{"compound": "Pb2ZnO3", "space_group": "Immm", "method": "LDA", "remark": "without LO-TO splitting", "maximum zone-center phonon frequency (no LO-TO splitting) [cm-1]": 533}